Formula, Functional, Result
cubic Ir(100) on pyrochlore La₂Sn₂O₇(100), r2SCAN+rVV10, shortest film–substrate distance 1.97 Å
P63/mmc Mg(0001) on C2/c Y2GeO5(20-1), r2SCAN+rVV10, shortest film–substrate distance 2.02 Å; interface dipole potential 1.16 eV